Simulation summary

amorphous In-Ga oxide (In:Ga = 2:1), In atom (bonded to 6 O at 2.10 to 2.43 Å), defect-free, quenched sample 8 by r²SCAN with semicore states (remark: such values missed their lab check, which had only other elements; a learned potential made the glass) => ¹¹⁵In NQCC (C_Q) -220 MHz
amorphous indium zinc oxide with an atomic In:Zn ratio of 2:1, In atom (bonded to 6 O; 3.85 Å from the defect) at interstitial H (charge -1; as a hydroxyl; nearest metals In at 2.2 Å, In at 2.5 Å, Zn at 2.5 Å, In at 2.9 Å and Zn at 3.2 Å) by r2SCAN (remark: such values missed their lab check, which had only other elements; a learned potential made the glass; it may ionize in a larger cell; metals trap two of the electrons, and in HSE06 such forms are almost never as stable as charge +1) => ¹¹⁵In NQCC (C_Q) 44 MHz, η (EFG) 0.48
amorphous indium zinc oxide with an atomic In:Zn ratio of 5:1, In atom (bonded to 5 O; 3.63 Å from the defect) at interstitial H (charge -1; as a hydroxyl; nearest metals In at 2.6 Å, In at 3.0 Å, In at 3.0 Å, In at 3.3 Å and In at 3.3 Å) by LAK on r²SCAN geometries (remark: such values missed their lab check, which had only other elements; a learned potential made the glass; the structure isn't a minimum in HSE06; it may ionize in a larger cell; metals trap two of the electrons, and in HSE06 such forms are almost never as stable as charge +1; includes a lasting rearrangement of the glass) => ¹¹⁵In NQCC (C_Q) 220 MHz